Simulation summary

hexagonal Ir$_{3}$Ca$_{5}$S$_{9}$O$_{3}$ in P$\bar{6}$2m by HSE06 => spin polarisation near the Fermi level 43.44 %, largest spin moment on one atom 0.313 μB
Sc6PdSi2 in P-62m, (10-10) surface, 12.6 Å film by PBEsol => surface energy 1.3 J/m²
orthorhombic Zn$_{2}$AgY$_{5}$ in Fmmm, substitutional aluminum impurity at the zinc site, 1 in 8 by r²SCAN => lattice constant a 10.58 Å, lattice constant b 10.38 Å, lattice constant c 15.23 Å, mean distance from the doped site to its nearest neighbour 2.562 Å, change in volume per atom 0.447 %
orthorhombic GaIn$_{7}$P$_{8}$ in Fmm2 by HSE06 => computed widest gap near the Fermi level 1.490 eV, computed gap between filled and empty levels 1.490 eV
Mg2Zn3S4Se in Cm by r²SCAN => hole mass (harmonic mean over directions) 0.586 m_e
tetragonal AlCd$_{2}$AgTe$_{4}$ in I$\bar{4}$2m, substitutional antimony impurity at the tellurium site, 1 in 16 by TASK => computed widest gap near the Fermi level 1.948 eV, computed gap between filled and empty levels 0.000 eV
Sc3BiS6 in P21/m, (010) surface, 7.5 Å film by LDA => surface energy 0.9 J/m²
orthorhombic Al$_{3}$Ga$_{3}$As$_{2}$Sb$_{4}$ in Pmm2, substitutional carbon impurity at the arsenic site, 1 in 8 by r2SCAN+D4 (remark: doubtful) => substitution energy 2.4 eV